Calculated properties

According to PBEsol, a slab cut parallel to the (10-10) plane of FeSe (about 10 Å thick, with sulfur in place of the outermost selenium) has a net magnetization of 1.0 Bohr magnetons per atom.
According to optB88-vdW, a neutral Ti vacancy in ZrTiN2 (R-3m) (32-atom cell, from the pure elements) (remark: doubtful: it includes the strain energy of another functional's geometry) has a defect formation energy of 3.6 eV.
At the r2SCAN level, a magnesium-for-titanium substitution (site 1 of 2) in TiHfSi3Ge (Cm) (substituted fraction x = 1/4) shows a substitutional energy of 2.6 eV.
At the PBEsol level, a neutral N interstitial in MnP-type FeP (Pnma) (32-atom cell) shows a largest atomic shift in the host crystal of 0.524 Å.
According to PW91, the (100) surface of Sc3CoC4 (Immm) (3.4 Å film) has a work function of 2.0 eV.
At the PBEsol level, the MoTiN (100) surface (Imma) (8.3 Å thick film) shows a calculated energy gap of 0.0 eV.
At the r2SCAN level, the Hf4CN2 (100) surface (I4/mmm) (8.9 Å thick film) shows a mean density of states in a window of roughly ±0.2 eV centred on EF of 0.365 states/eV per atom.
According to PBE, a neutral missing antimony atom (site 1 of 6) in AlGa4InSb6 (P3m1) (36-site supercell) (remark: doubtful) has a net spin magnetic moment per cell of 0.033 μ_B and a largest local spin magnetic moment μ_spin of 0.002 μ_B.
At the PBE+D3(BJ) level, an ultrathin sheet of Pt3S2Se4 (C2/m) (1-layer slab) shows a mean distance to the closest neighbouring atom of 2.457 Å, a height difference Δz between the highest and lowest atoms of 2.683 Å, a lattice constant a of 3.646 Å and a b lattice parameter of 18.96 Å.
According to PBE, the (100) surface of SrCuNiAs2 (I-4m2) (6.2 Å film) has a mean density of states in a window of roughly ±0.2 eV centred on EF of 0.559 states/eV per atom.
According to LDA, an ultrathin sheet of WNbS2Se2 (Cm) (1-layer slab) has a mean density of states in a window of roughly ±0.2 eV centred on EF of 0.559 states/eV per atom.
According to revPBE, BaSrTiPbO6 (Pmm2) (remark: doubtful: it includes the strain energy of another functional's geometry) has a formation energy per atom of -2.2 eV atom⁻¹.